{"compound": "surface reaction Ru(CO)4_ads → Ru(CO)3_ads + CO_ads on RuAl(100), Al termination", "method": "harmonic transition-state theory on optB88-vdW//rev-vdW-DF2", "remark": "the same calculation in rev-vdW-DF2 missed its lab check on barriers; it probably has a faster way to split", "log10 of the forward rate constant in s⁻¹ (200 °C)": 12.2, "log10 of the forward rate constant in s⁻¹ (300 °C)": 12.2, "log10 of the forward rate constant in s⁻¹ (400 °C)": 12.3, "log10 of the backward rate constant in s⁻¹ (300 °C, per site at unit coverages)": 6.0, "log10 of the reaction probability per collision from the gas (300 °C)": 0.0}
{"compound": "amorphous InGaZnO4 of low density (4.75 g/cm³)", "system": "Ga atom (bonded to 4 O; 3.03 Å from the defect) at an O vacancy (charge 0; the missing O was bonded to 1 In, 1 Ga and 1 Zn; nearest metals In at 1.7 Å, Ga at 1.7 Å, Zn at 2.4 Å, Ga at 3.0 Å and Zn at 3.7 Å)", "method": "DFT-r2SCAN", "remark": "not checked against measurements; a learned potential made the glass; with the core hole its sign may differ", "initial-state Ga 1s binding-energy shift (relative to its element's mean in the defect-free film) [eV]": 0.11, "initial-state Ga 1s binding-energy shift (relative to the same atom without the defect) [eV]": -0.05}
{"compound": "adsorbed CH2CHNH2 on Al/Ni-terminated NiAl(110)", "method": "optB88-vdW//rev-vdW-DF2", "remark": "the same calculation in rev-vdW-DF2 missed its lab check", "adsorption energy (negative if bound) [eV]": -0.80, "formation energy (against CH4(g), NH3(g) and H2(g)) [eV]": 1.96}
{"compound": "aqueous oxidation of the Si-Si bond of SiH3-SiH3 (a cluster model of silicon) by H2O2 with HCl", "system": "microsolvated by 3 additional waters, 1 M etchant with its components preassociated, oxidation in a single step", "method": "r²SCAN-D4/SMD//B3LYP-D4", "remark": "this method missed its lab check; the change with temperature is unreliable", "log10 of the Eyring rate per bond in s⁻¹ (80 °C, 1 mol/L of preassociated etchant)": -1.4}
{"compound": "pseudomorphic Ta/ML-MoS2, where ML denotes a single layer of MoS2", "method": "rev-vdW-DF2", "remark": "the same calculation in r2SCAN+rVV10 missed its lab check on wetting", "energy per atom to add monolayer 1 from the unstrained bulk metal (negative if it wets) [eV]": 1.90, "energy per atom to add monolayer 2 from the unstrained bulk metal [eV]": -0.08, "energy per atom to add monolayer 3 from the unstrained bulk metal [eV]": 0.14, "change in surface energy from the first monolayer, against the bulk metal [J/m²]": 3.49, "binding energy per atom of the first monolayer against free atoms (positive if bound) [eV]": 6.36}
{"compound": "amorphous In-Ga-Zn oxide (In:Ga:Zn = 1:2:1)", "system": "Ga atom (bonded to 4 O; 3.42 Å from the defect) at an O vacancy holding one H (charge +1; as H on metal; the missing O was bonded to 3 In and 1 Ga; nearest metals In at 1.9 Å, In at 2.5 Å, In at 2.6 Å, Ga at 2.7 Å and Zn at 3.0 Å)", "method": "DFT-r2SCAN", "remark": "not checked against measurements; a learned potential made the glass; includes a lasting rearrangement of the glass; without the cell's charged background, about 0.2 eV higher per unit of positive charge; with the core hole its sign may differ", "initial-state Ga 1s binding-energy shift (relative to its element's mean in the defect-free film) [eV]": -0.38, "initial-state Ga 1s binding-energy shift (relative to the same atom without the defect) [eV]": -0.29}
{"compound": "a-InGaZnO (In:Ga:Zn = 5:1:3)", "system": "O atom (bonded to 2 In and 2 Zn; 2.81 Å from the defect) at an O vacancy holding two H (charge 0; as two H on metals; the missing O was bonded to 3 In and 1 Zn; nearest metals In at 1.9 Å, In at 2.5 Å, In at 2.5 Å, Zn at 2.6 Å and In at 3.6 Å)", "method": "LAK on r²SCAN geometries", "remark": "such values missed their lab check; a learned potential made the glass", "quadrupole coupling C_Q of ¹⁷O [MHz]": 1.90}
{"compound": "gaseous ReCl3", "method": "ωB97M(2)//PBE0-D3(BJ)", "remark": "a ground state's spin is unsure", "energy of the triplet relative to the quintet [kJ/mol]": 7.4, "energy of the broken-symmetry singlet relative to the quintet [kJ/mol]": 40.5}
{"compound": "amorphous In-Ga-Zn oxide (In:Ga:Zn = 2:1:3)", "system": "random atom, defect-free", "method": "LAK ΔSCF on r²SCAN geometries", "remark": "not checked against measurements; a learned potential made the glass", "core-level O 1s binding-energy shift (relative to its element's mean in the defect-free film, mean over the 4 sites where it's bonded to 3 In and 1 Zn) [eV]": -0.06, "core-level O 1s binding-energy shift (relative to its element's mean in the defect-free film, mean over the 3 sites where it's bonded to 1 In, 1 Ga and 2 Zn) [eV]": 0.09, "core-level Zn 2p binding-energy shift (relative to its element's mean in the defect-free film, mean over 4 sites) [eV]": 0.25, "core-level Zn 2p binding-energy shift (relative to its element's mean in the defect-free film, lowest of 4 sites) [eV]": -0.04, "core-level Zn 2p binding-energy shift (relative to its element's mean in the defect-free film, highest of 4 sites) [eV]": 0.90, "scatter (1σ) of the core-level Zn 2p binding-energy shift (over 4 sites) [eV]": 0.44}
{"compound": "2H-MoS2", "system": "point defect Ru(i)", "method": "r²SCAN+rVV10", "Bader charge of the Ru atom (defect charge +2) [e]": 0.75, "Bader charge of the Ru atom (defect charge -1) [e]": 0.37, "Bader charge of the Ru atom (defect charge -2) [e]": 0.31}
{"compound": "methylated amorphous SiO2 with 2.8 Si-CH3/nm² and 1.4 OH/nm² (model of SiOCH)", "system": "reaction O-H* + acetone → O-(acetone·H)*, surface cell area 1.45 nm², p = 10 Pa", "method": "transition-state theory on r²SCAN+rVV10", "remark": "this method missed its lab check on sticking probabilities; one patch of a glass that a learned potential made; the slab may have a lower form", "Arrhenius activation energy of the reaction from the adsorbed state (250 °C) [eV]": 1.78, "log10 of the prefactor of the reaction from the adsorbed state in s⁻¹ (250 °C)": 12.0, "log10 of the rate constant of the reaction from the adsorbed state in s⁻¹ (250 °C)": -5.1, "log10 of the reverse rate constant in s⁻¹ (250 °C)": 0.6, "log10 of the forward rate per site in s⁻¹, ignoring the reverse reaction (250 °C)": -10.4}
{"compound": "bond cleavage in MoO2(NH)Cl* yielding MoO2NCl* and H* on the Mo/N-terminated (001) facet of β-phase Mo2N", "method": "RPBE//rev-vdW-DF2", "remark": "this method puts whole depositions too far uphill; the program warned about an electronic state", "reaction energy (each species adsorbed separately) [eV]": 0.36}
{"compound": "otherwise H-covered Si(001)-2×1", "system": "band of the Ge-Cl stretch of Cl bonded to Ge (one mode per cell) at the reacting site before the step Cl* + H* → HCl(g) (with one atom from each of two neighbouring top atoms that aren't dimerised (GeH-Cl and GeH-H); each site atom also has an outer H), 2.4 nm² cell", "method": "r²SCAN+rVV10", "mean length of the stretching bonds [Å]": 2.187, "Cartesian force constant between the bond's two atoms (along the bond) [eV/Å²]": 11.3}
{"compound": "wurtzite ZnO alloyed with Mg at 66.7% of the cation sites", "system": "(0001)-oriented film at 0% biaxial strain, single Mg32Zn16O48 special quasirandom structure, monodomain", "method": "r²SCAN+rVV10", "clamped-ion piezoelectric constant e33 [C/m²]": -0.29, "internal-strain part of the piezoelectric constant e33 [C/m²]": 1.95, "clamped-ion elastic constant C33 [GPa]": 271}
{"compound": "the gas-phase reaction TaF3Cl2 → TaF3Cl + Cl", "method": "CCSD(T)//PBE0-D3(BJ)", "bond dissociation enthalpy at 298 K [kJ/mol]": 402.1}
{"compound": "gaseous IrO⁻", "system": "triplet, anion of: iridium monoxide", "method": "PBE0-D3(BJ)//ωB97X-D3(BJ)", "remark": "the singlet is spin-contaminated, so the true gap is probably about twice this", "electronic energy of the singlet relative to the triplet [eV]": 0.31}